Simulation summary

cesium titanium oxide (Cs2Ti2O5) (space group R32) by DFT (r2SCAN) -> magnetization M 0.00 μ_B/atom
manganese ruthenium oxide (MnRu2O6) (space group P63/mcm) by r2SCAN+U -> magnetization M 0.11 μ_B/atom
lutetium nickel boride (Lu2Ni6B) (space group Fm-3m) by DFT (PBE) -> magnetization M 0.00 μ_B/atom
ThI3Cl (space group P21/c) by r2SCAN+rVV10 -> magnetization M 0.00 μ_B/atom
cadmium manganese iodide (Cd8Mn5I26) (space group P-1) by r2SCAN+rVV10 (remark: the magnetic order is undecided) -> magnetization M 0.13 μ_B/atom
Th-Mn-Ni compound ThMnNi4 (space group F-43m) by DFT (r2SCAN) -> magnetization M 0.85 μ_B/atom
holmium osmium bromide (Ho4OsBr4) (space group C2/c) by DFT (PBE) (remark: 4f moments left out) -> magnetization M 0.00 μ_B/atom
Ni5O4(AsO4)2 (space group C2/m) by DFT (r2SCAN) -> magnetization M 0.00 μ_B/atom
rubidium indium tin telluride (RbInSn2Te6) (space group P1) by r2SCAN+rVV10 -> magnetization M 0.00 μ_B/atom
BaHf(BO3)2 (space group R-3) by DFT (PBE) -> magnetization M 0.00 μ_B/atom
Sr4Ti2Sb2O11 (space group I4/m) by DFT (r2SCAN) -> magnetization M 0.00 μ_B/atom
IrVO4 (space group Pnc2) by DFT (r2SCAN) -> magnetization M 0.00 μ_B/atom